Compound  Space group  Theory  Mean interband ε2 from 800 to 2500 nm
Sc$_4$Ni$_3$Al$_{16}$  P4/mmm  r²SCAN  36